4H-carborundum in P63mc, cadmium at the silicon position (site 2 of 2), 1-in-16 replacement
functional: HSE06 hybrid DFT
total magnetic moment per cell: 0.000 μ_B
maximum spin magnetic moment on a single atom: 0.000 μ_B